compound; space group; functional; remark; total magnetic moment per atom [μB per atom]
ClH₂O₂Sm; No. 62; HSE06+D3; 4f moments left out; 0.0